Calculated properties

compound & symmetry & measured & functional & result \\
\hline
orthorhombic Mn3Rh3Pt2 intermetallic & #65 & - & r2SCAN & average QTAIM atomic volume of Mn 10.2 Å³; average QTAIM atomic volume of Rh 15.5 Å³; average QTAIM atomic volume of Pt 18.2 Å³ \\
UAsSe & P4/nmm & density = 9.831 g/cm³ (PbFCl type, X-ray diffraction), bulk modulus = 99 GPa & r2SCAN & G-modulus 51.3 GPa; Young's modulus 128 GPa; Poisson's ratio 0.24; D_calc 9.37 g/cm³; B 82.2 GPa; universal anisotropy factor AU 0.20 \\
hexagonal YCuSn intermetallic & #186 & - & r2SCAN & partial DOS of Y 4d states at EF per eV and Y atom 0.22; partial DOS of Cu 3d states at EF per eV and Cu atom 0.036; partial DOS of Sn 5s states at EF per eV and Sn atom 0.002; partial DOS of Sn 5p states at EF per eV and Sn atom 0.068 \\
tetragonal Ti2TaFe3 intermetallic & #123 & - & r2SCAN & G-modulus 86.4 GPa; Young's modulus 220 GPa; Poisson's ratio 0.28; D_calc 9.09 g/cm³; B 164 GPa; universal anisotropy factor AU 0.15 \\
tetragonal thulium cobalt silicide TmCo2Si2 & #139 & - & r2SCAN & G-modulus 111 GPa; Young's modulus 272 GPa; Poisson's ratio 0.23; D_calc 8.11 g/cm³; B 165 GPa; universal anisotropy factor AU 0.14 \\
tetragonal calcium copper gold silicide CaCuAuSi2 & #119 & - & r2SCAN & interband imaginary permittivity ε″ at 0.5 eV 18; interband imaginary permittivity ε″ at 0.75 eV 24; interband imaginary permittivity ε″ at 1 eV 22; interband imaginary permittivity ε″ at 1.25 eV 13; interband imaginary permittivity ε″ at 1.5 eV 11; interband imaginary permittivity ε″ at 2 eV 7.5 \\
tetragonal Nb4CoNi intermetallic & #124 & - & r2SCAN & CIELAB lightness 82; CIE a* 2; b* value 2; CIELAB chroma C* 3 \\
MnCo4Al5 & P4/mmm & - & r2SCAN & total magnetic moment per atom 0.00 Bohr magnetons per atom \\
tetragonal francium gadolinium sulfide FrGdS4 & #125 & - & r2SCAN+rVV10 & average QTAIM atomic volume of Fr 40.6 Å³; average QTAIM atomic volume of Gd 16.2 Å³; average QTAIM atomic volume of S 24.9 Å³ \\
tetragonal calcium magnesium zinc silicide Ca2MgZn3Si4 & #115 & - & r2SCAN & formation energy -0.30 eV per atom \\
orthorhombic nickel aluminum silicide Ni2Al2Si & #59 & - & r2SCAN & CIELAB lightness 68; CIE a* -2; b* value -6; CIELAB chroma C* 6 \\
orthorhombic Ti2GeO6 & #72 & - & HSE06 & computed bandgap energy 5.67 eV \\
orthorhombic yttrium hafnium nitride YHf2N3 & #71 & - & r2SCAN & stiffness matrix element C44 145 GPa; stiffness matrix element C55 204 GPa; stiffness matrix element C66 150 GPa \\
monoclinic hexavanadium tridecaoxide & #12 & - & HSE06 & largest absolute integrated magnetization in any V atomic sphere 0.82 Bohr magnetons; largest absolute integrated magnetization in any O atomic sphere 0.23 Bohr magnetons \\
SrMg2AuGe & I4mm & - & r2SCAN & average QTAIM atomic volume of Sr 20.2 Å³; average QTAIM atomic volume of Mg 7.5 Å³; average QTAIM atomic volume of Au 41.9 Å³; average QTAIM atomic volume of Ge 39.4 Å³ \\
triclinic MgMn2(PO4)2F2 & #1 & - & r2SCAN+U shifted to the HSE06 gap & direct absorption edge (α = 1 μm⁻¹) 3.26 eV; computed absorption onset energy minus bandgap 0.05 eV; direct absorption edge (α = 10 μm⁻¹) 3.48 eV; optical absorption coefficient for vertical transitions at a wavelength of 589 nm 0.00 per μm; ideal PCE at 0.5 μm absorber thickness (direct transitions only) 2.4 % \\
Ti4MoAu3 & P4/mmm & - & r2SCAN & CIELAB lightness 79; CIE a* -3; b* value 5; CIELAB chroma C* 6 \\
BaAcCrO4 & I4mm & - & r2SCAN+U & formation energy -3.10 eV per atom \\
Cs6TeBr4 & Cmcm & - & r2SCAN+rVV10 & per-atom electron population of the occupied Cs(5p) states 6.0; occupied Cs 5p band center relative to the valence band maximum -8.82 eV; per-atom electron population of the occupied Te(5s) states 1.9; occupied Te 5s band center relative to the valence band maximum -8.80 eV; per-atom electron population of the occupied Te(5p) states 5.4; occupied Te 5p band center relative to the valence band maximum -0.32 eV \\
Cs2LiNp2S6 & C2/m & - & r2SCAN+rVV10 & saturation magnetisation μ_0M_s 0.18 T \\
tetragonal barium silver gallium silicide Ba2AgGa4Si3 & #115 & - & r2SCAN & maximum ρλ over the transport axes 86.7 ×10⁻¹⁶ Ω m² \\
tetragonal FeZnAl2 intermetallic & #123 & - & r2SCAN & bare plasma frequency ωpl 4.45 eV; r.m.s. Fermi speed 6.25 ×10⁵ m/s; bulk resistivity × electron mean free path 17.0 ×10⁻¹⁶ Ω m²; ωp,min 4.11 eV; max. plasma freq. 4.62 eV; resistivity scaling figure of merit ρλ for the best axis 16.2 ×10⁻¹⁶ Ω m² \\
orthorhombic iridium platinum silicide IrPtSi2 & #26 & - & r2SCAN & per-atom electron population of the occupied Ir(5d) states 8.1; Ir 5d-band center vs. EF (occupied states) -3.84 eV; per-atom electron population of the occupied Pt(5d) states 8.9; Pt 5d-band center vs. EF (occupied states) -4.77 eV; per-atom electron population of the occupied Si(3p) states 2.7; Si 3p-band center vs. EF (occupied states) -4.93 eV \\
orthorhombic Hf3Zr2In3 intermetallic & #47 & - & r2SCAN & N(EF) 0.81 per eV per atom \\